Calculated properties

At the r2SCAN level, the (0 1 0) surface of LiFeAl<sub>2</sub>O<sub>6</sub> (space group C2/m) (film thickness 4.2 Å) (remark: not the ground state) shows a surface energy of 1.73 J m⁻².

According to r2SCAN, the (11-20) surface of SrAg<sub>2</sub>Te<sub>2</sub> (space group P-3m1) (film thickness 13.9 Å) has a surface energy of 0.38 J m⁻².

At the WC level, the (10-10) surface of Pb<sub>5</sub>SnS<sub>4</sub>Se<sub>2</sub> (space group P-3m1) (film thickness 7.3 Å) (remark: doubtful: it includes the strain energy of another functional's geometry) shows a surface energy of 0.52 J m⁻².

According to HSE03+SOC, the (1 0 0) surface of W<sub>2</sub>CoPt (space group I4/mmm) (film thickness 3.8 Å) (remark: doubtful: it includes the strain energy of another functional's geometry) has a surface energy of 3.01 J m⁻².

At the HSE06 level, the (100) surface of TaNiGa (space group I4mm) (11.4 Å film) (remark: doubtful: it includes the strain energy of another functional's geometry) shows a surface energy of 2.58 J m⁻².

According to mBEEF, the (0 1 0) surface of Mg<sub>2</sub>LaPt (space group Cmcm) (film thickness 5.2 Å) (remark: doubtful: it includes the strain energy of another functional's geometry) has a surface energy of 0.79 J m⁻².

According to HSE06, the (1 1 0) surface of Sc<sub>2</sub>HfIn (space group P4/mmm) (film thickness 9.2 Å) (remark: doubtful: it includes the strain energy of another functional's geometry) has a surface energy of 1.24 J m⁻².

At the optB86b-vdW level, the (11-20) surface of NiAuAgIn2 (space group P3m1) (8.8 Å film) (remark: doubtful: it includes the strain energy of another functional's geometry) shows a surface energy of 1.02 J m⁻².

At the SOGGA level, the (1 0 1) surface of Ti<sub>6</sub>CBi<sub>2</sub> (space group I4/mmm) (film thickness 19.4 Å) (remark: doubtful: it includes the strain energy of another functional's geometry) shows a surface energy of 1.39 J m⁻².

At the HSE12s level, the (1 0 0) surface of CaScTaIr<sub>2</sub> (space group I-4m2) (film thickness 4.3 Å) (remark: doubtful: it includes the strain energy of another functional's geometry) shows a surface energy of 1.54 J m⁻².

At the HISS+SOC level, the (1 0 0) surface of beta-AgAlO<sub>2</sub> (film thickness 10.7 Å) (remark: doubtful: it includes the strain energy of another functional's geometry) shows a surface energy of 1.23 J m⁻².

At the PBEsol level, the (1 1 0) surface of Sn<sub>2</sub>MnTe<sub>4</sub> (space group C2/m) (film thickness 11.7 Å) shows a surface energy of 0.36 J m⁻².